Calculated properties

zinc-blende ZnSe (F$\bar{4}$3m, cubic), Vac$_{Zn}$, in its lowest form at each charge; HSE06 (remark: a charge isn't stable at this strain; not checked against measurements); (0/-1) charge transition level above the VBM at +1.5% hydrostatic volume change 0.757 eV; ε(0/-1) − E$_{VBM}$ at +2% (001) biaxial strain, lowest-energy orientation 0.725 eV; Fermi level above E$_{V}$ at which the stable charge state changes between 0 and -1, for the lowest-energy defect orientation at -1% strain under uniaxial stress along [110] 0.673 eV; Fermi level above E$_{V}$ at which the stable charge state changes between 0 and -1, for the lowest-energy defect orientation at +1% strain under uniaxial stress along [110] 0.692 eV